Computed values

crystal; symmetry; system; theory; cleavage energy [J/m²]
AlFO; Pmmn; two-dimensional (2D) nanosheet, 3 layers; PET-OMat-S+D3(BJ) (machine-learned potential); 0.38